Calculated properties

Compound  Space group  Case  Theory  Remark  Result
ordered Hf0.5Zr0.5O2  P-1  Fe in an interstitial position, atomically ordered alloy, growth limit most favourable to defect formation, iron chemical potential of 0 eV measured from the element  r2SCAN with HSE06 band edges  a lower state may be missing; not checked against measurements  E_form (EF at midgap) 1.83 eV
anatase TiO2  I41/amd  Al on Ti's site, with the pure elements as reservoirs  rev-vdW-DF2 with HSE06 band edges  not checked against measurements  E_form (EF at midgap) 1.88 eV; q minimizing the formation energy E_f(q) at EF = Eg/2 above the VBM -1 e
ordered Ga0.125Al0.875N  Cm  substitutional B impurity at the N site, ordered alloy, Wyckoff position 4b coordinated by 3 Al and 1 Ga atoms at 1.90 Å on average, using elemental reservoirs  r2SCAN with HSE06 band edges  not checked against measurements  E_form (EF at midgap) 6.88 eV; q minimizing the formation energy E_f(q) at EF = Eg/2 above the VBM 0.00 e
ordered PbZr0.5Ti0.5O3  R3m  substitutional Hf impurity at the Pb site, site 3a, first shell 9 × O at 2.77 Å on average, μi = μi(elemental)  rev-vdW-DF2 with HSE06 band edges  a lower state may be missing; not checked against measurements  E_form (EF at midgap) -4.31 eV; q minimizing the formation energy E_f(q) at EF = Eg/2 above the VBM 2 e
quartz-type germanium dioxide  -  substitutional W impurity at the Ge site, chemical potentials referenced to the elemental phases  DFT-HSE06  a hybrid suits this metal reservoir poorly; not checked against measurements  E_form (EF at midgap) -0.49 eV; q minimizing the formation energy E_f(q) at EF = Eg/2 above the VBM 2 e; defect formation energy ΔHD,q (q = +2, EF = EV) -6.35 eV; defect formation energy ΔHD,q (q = +1, EF = EV) -2.99 eV; defect formation energy ΔHD,q (q = 0, EF = EV) 1.91 eV
bixbyite indium oxide  -  Ru in an interstitial position, chemical potentials referenced to the elemental phases  rev-vdW-DF2 with HSE06 band edges  a lower state may be missing; an unsure finite-size correction; not checked against measurements  E_form (EF at midgap) 1.43 eV; q minimizing the formation energy E_f(q) at EF = Eg/2 above the VBM 3 e
monoclinic hafnium oxide  P21/c  substitutional Sn impurity at the Hf site, chemical potentials referenced to the elemental phases  r2SCAN with HSE06 band edges  not checked against measurements  E_form (EF at midgap) 6.34 eV; q minimizing the formation energy E_f(q) at EF = Eg/2 above the VBM 0.00 e
cubic SrTiO3  Pm-3m  Na on Ti's site, with the pure elements as reservoirs  r2SCAN with HSE06 band edges  not checked against measurements  E_form (EF at midgap) 8.21 eV; q minimizing the formation energy E_f(q) at EF = Eg/2 above the VBM -3 e
4H-silicon carbide  -  substitutional Sr impurity at the Si site, site 2a, first shell 4 × C at 1.88 Å on average, μi = μi(elemental)  rev-vdW-DF2 with HSE06 band edges  not converged with the cell's size; not checked against measurements  E_form (EF at midgap) 7.03 eV; q minimizing the formation energy E_f(q) at EF = Eg/2 above the VBM -1 e
B-tantalum pentoxide  -  Na in an interstitial position, chemical potentials referenced to the elemental phases  rev-vdW-DF2 with HSE06 band edges  a lower state may be missing; not checked against measurements  E_form (EF at midgap) -1.70 eV; q minimizing the formation energy E_f(q) at EF = Eg/2 above the VBM 1 e
corundum (alumina)  -  substitutional P impurity at the Al site, chemical potentials referenced to the elemental phases  r2SCAN with HSE06 band edges  not checked against measurements  E_form (EF at midgap) 6.51 eV; q minimizing the formation energy E_f(q) at EF = Eg/2 above the VBM 2 e
YAG (YAG)  Ia-3d  substitutional Zr impurity at the Y site, chemical potentials referenced to the elemental phases  r2SCAN with HSE06 band edges  not checked against measurements  E_form (EF at midgap) 0.34 eV; q minimizing the formation energy E_f(q) at EF = Eg/2 above the VBM 1 e